First-principles data

According to DFT (r2SCAN), Hg<sub>2</sub>ZnSb<sub>2</sub> (mercury zinc antimonide) (space group P3m1, #156) ((0001) plane strained biaxially by -0.5%) has a density of electronic states g(E) within roughly 0.2 eV on either side of the Fermi level of 0.403 states/eV per atom, a total energy per atom referenced to zero strain of 0.402 meV/atom and a mean in-plane stress (negative in compression) of -0.417 GPa.

At the DFT (PBEsol) level, SrAu2Al2 (space group P4/nmm) shows a density of electronic states g(E) within roughly 0.2 eV on either side of the Fermi level of 0.436 states/eV per atom.

According to DFT (PBEsol), Ta3Mo5 (space group P4/mmm) has a density of electronic states g(E) within roughly 0.2 eV on either side of the Fermi level of 0.486 states/eV per atom.

According to DFT (LDA), Ni3Si (space group Pm-3m) (+2.4% shear strain between [110] and [001]) has a density of electronic states g(E) within roughly 0.2 eV on either side of the Fermi level of 0.521 states/eV per atom, an average Fermi velocity of 1.549 10⁵ m/s, a total energy per atom referenced to zero strain of 2.800 meV/atom and a shearing stress of 3.700 GPa.

At the optB88-vdW+U level, SrRuAs (space group P4/nmm) shows a density of electronic states g(E) within roughly 0.2 eV on either side of the Fermi level of 0.689 states/eV per atom.

According to DFT (LDA), Hf2PdSb3 (space group P-4m2) has a density of electronic states g(E) within roughly 0.2 eV on either side of the Fermi level of 0.517 states/eV per atom.

According to AM05, Ti2MoGe2Si4 (space group C222) (+1.5% biaxial strain in the (100) plane, other dimensions held) has a density of electronic states g(E) within roughly 0.2 eV on either side of the Fermi level of 0.320 states/eV per atom.

According to PBEsol+SOC, Co<sub>2</sub>Pd<sub>2</sub>Si (cobalt palladium silicide) (space group Cmmm, #65) has a density of electronic states g(E) within roughly 0.2 eV on either side of the Fermi level of 1.409 states/eV per atom, a max. atomic spin moment m<sub>s</sub> of 1.352 μ_B and a largest magnitude of the atomic orbital moment μ<sub>L</sub> of 0.091 μ_B.

At the MS-PBEl level, Pb<sub>2</sub>ZnSTe<sub>2</sub> (space group I4/mmm, #139) (P = 4.5 GPa) shows a density of electronic states g(E) within roughly 0.2 eV on either side of the Fermi level of 0.063 states/eV per atom.

According to DFT (r2SCAN), ZrTi<sub>2</sub>N (zirconium titanium nitride) (space group Cmmm, #65) has a density of electronic states g(E) within roughly 0.2 eV on either side of the Fermi level of 0.420 states/eV per atom, an average Fermi velocity of 3.781 10⁵ m/s, a Voigt–Reuss–Hill shear modulus of 96.43 GPa, a Young's modulus (Voigt–Reuss–Hill average) of 237.8 GPa, a Poisson's ratio ν<sub>H</sub> in the Hill approximation of 0.233 and a polycrystalline longitudinal sound velocity of 7.097 km s⁻¹.

At the rev-vdW-DF2 level, TaSSe (space group R3m, #160) shows a density of electronic states g(E) within roughly 0.2 eV on either side of the Fermi level of 0.783 states/eV per atom and an average Fermi velocity of 2.640 10⁵ m/s.

According to r2SCAN+rVV10, Sn2Te (space group Cmcm) has a density of electronic states g(E) within roughly 0.2 eV on either side of the Fermi level of 0.102 states/eV per atom.

According to DFT (PBEsol), TaMnPd6 (space group P4/mmm) (at 10 GPa) has a density of electronic states g(E) within roughly 0.2 eV on either side of the Fermi level of 0.318 states/eV per atom, a spin polarization P close to the Fermi level of 30.16 %, a max. atomic spin moment m<sub>s</sub> of 3.878 μ_B, a magnetocrystalline anisotropy energy E<sub>MCA</sub> (positive favors an easy axis) of 0.000 meV/atom, a magnetocrystalline anisotropy energy density (positive for an easy axis) of -0.002 MJ/m³ and a M<sub>orb</sub> for the most magnetic atomic species of 0.019 μ_B.

According to AM05, intermetallic Au<sub>5</sub>Cu<sub>3</sub> (space group I4mm, #107) (P = 2 GPa) has a density of electronic states g(E) within roughly 0.2 eV on either side of the Fermi level of 0.262 states/eV per atom.

At the mBEEF level, Ta2IrCo3Ni2 (space group Cmmm) shows a density of electronic states g(E) within roughly 0.2 eV on either side of the Fermi level of 0.284 states/eV per atom, a spin polarization P close to the Fermi level of -75.09 % and a max. atomic spin moment m<sub>s</sub> of 0.819 μ_B.

At the DFT (PBEsol) level, FeCo2Pt4Ni (space group P2/m) (-0.5% biaxial strain in the (100) plane) shows a density of electronic states g(E) within roughly 0.2 eV on either side of the Fermi level of 1.139 states/eV per atom, a spin polarization P close to the Fermi level of -55.94 %, a max. atomic spin moment m<sub>s</sub> of 2.850 μ_B, a total energy per atom referenced to zero strain of 0.879 meV/atom and a mean in-plane stress (negative in compression) of -2.121 GPa.

At the rSCAN level, Zr3TiBi4 (space group P3m1) shows a density of electronic states g(E) within roughly 0.2 eV on either side of the Fermi level of 0.579 states/eV per atom.

At the PBEsol+SOC level, intermetallic Co<sub>2</sub>Pt<sub>5</sub>Ni<sub>3</sub> (space group C2/m, #12) ((001) plane strained biaxially by +1.6%) shows a density of electronic states g(E) within roughly 0.2 eV on either side of the Fermi level of 1.317 states/eV per atom, a max. atomic spin moment m<sub>s</sub> of 1.897 μ_B and a largest magnitude of the atomic orbital moment μ<sub>L</sub> of 0.103 μ_B.

According to optB88-vdW, intermetallic NbZn<sub>2</sub>Sn (space group P4/mmm, #123) has a density of electronic states g(E) within roughly 0.2 eV on either side of the Fermi level of 0.645 states/eV per atom and an average Fermi velocity of 4.643 10⁵ m/s.

At the WC level, NaSrSnBiO6 (space group F-43m) (remark: doubtful) shows a density of electronic states g(E) within roughly 0.2 eV on either side of the Fermi level of 0.354 states/eV per atom.

At the DFT (r2SCAN) level, intermetallic PdNi<sub>3</sub>Au<sub>3</sub>In<sub>3</sub> (space group P3m1, #156) ((0001) plane strained biaxially by -0.8%) shows a density of electronic states g(E) within roughly 0.2 eV on either side of the Fermi level of 0.487 states/eV per atom, a total energy per atom referenced to zero strain of 1.607 meV/atom and a mean in-plane stress (negative in compression) of -1.829 GPa.

According to DFT (PBEsol), intermetallic La<sub>3</sub>Au<sub>2</sub>Sn<sub>4</sub> (space group C2/m, #12) has a density of electronic states g(E) within roughly 0.2 eV on either side of the Fermi level of 0.514 states/eV per atom, a Voigt–Reuss–Hill shear modulus of 33.25 GPa, a Young's modulus (Voigt–Reuss–Hill average) of 85.73 GPa, a Poisson's ratio ν<sub>H</sub> in the Hill approximation of 0.289, a polycrystalline longitudinal sound velocity of 3.568 km s⁻¹ and a transverse wave speed c<sub>T</sub> in a polycrystalline solid of 1.943 km s⁻¹.

According to DFT (PBEsol), Cu<sub>2</sub>ZnPbS<sub>2</sub>Se<sub>2</sub> (space group Fmm2, #42) has a density of electronic states g(E) within roughly 0.2 eV on either side of the Fermi level of 0.310 states/eV per atom, a Voigt–Reuss–Hill shear modulus of 21.80 GPa, a Young's modulus (Voigt–Reuss–Hill average) of 59.02 GPa, a Poisson's ratio ν<sub>H</sub> in the Hill approximation of 0.354, a polycrystalline longitudinal sound velocity of 4.026 km s⁻¹ and a transverse wave speed c<sub>T</sub> in a polycrystalline solid of 1.916 km s⁻¹.

According to hybrid DFT (HSE06), beta-ZrSi (space group Cmcm) (+1.5% uniaxial strain along [100]) has a density of electronic states g(E) within roughly 0.2 eV on either side of the Fermi level of 0.224 states/eV per atom, an average Fermi velocity of 5.495 10⁵ m/s, a total energy per atom referenced to zero strain of 2.044 meV/atom and a uniaxial stress (tension positive) of 2.592 GPa.

At the vdW-DF-cx level, YPt<sub>2</sub>Ge<sub>2</sub> (yttrium platinum germanide) (space group P4/nmm, #129) shows a density of electronic states g(E) within roughly 0.2 eV on either side of the Fermi level of 0.505 states/eV per atom.

At the DFT (LDA) level, Nb<sub>2</sub>ZrSe<sub>4</sub>Te<sub>2</sub> (space group P-3m1, #164) shows a density of electronic states g(E) within roughly 0.2 eV on either side of the Fermi level of 0.562 states/eV per atom.

At the mBEEF level, intermetallic CeZnIn (space group P6<sub>3</sub>/mmc, #194) shows a density of electronic states g(E) within roughly 0.2 eV on either side of the Fermi level of 1.330 states/eV per atom, a spin polarization P close to the Fermi level of 62.62 % and a max. atomic spin moment m<sub>s</sub> of 1.125 μ_B.

At the LAK level, Zr<sub>4</sub>CN (space group Cmmm, #65) shows a density of electronic states g(E) within roughly 0.2 eV on either side of the Fermi level of 0.517 states/eV per atom.

At the DFT (LDA) level, Sc6In2N (space group Fm-3m) shows a density of electronic states g(E) within roughly 0.2 eV on either side of the Fermi level of 0.861 states/eV per atom.

At the DFT (PBEsol) level, Pb<sub>2</sub>Cu<sub>2</sub>CoO<sub>2</sub>S<sub>2</sub> (space group I4/mmm, #139) shows a density of electronic states g(E) within roughly 0.2 eV on either side of the Fermi level of 0.511 states/eV per atom, a spin polarization P close to the Fermi level of -57.83 % and a max. atomic spin moment m<sub>s</sub> of 1.596 μ_B.

According to OFR2, Ca<sub>4</sub>Rh<sub>2</sub>Au<sub>2</sub>CN (space group I4/mmm, #139) has a density of electronic states g(E) within roughly 0.2 eV on either side of the Fermi level of 0.271 states/eV per atom.

According to rev-vdW-DF2, CuSiS<sub>2</sub>Se (space group C2/m, #12) ((001) plane strained biaxially by +3.6%) has a density of electronic states g(E) within roughly 0.2 eV on either side of the Fermi level of 0.622 states/eV per atom, a total energy per atom referenced to zero strain of 12.75 meV/atom and a mean in-plane stress (negative in compression) of 2.643 GPa.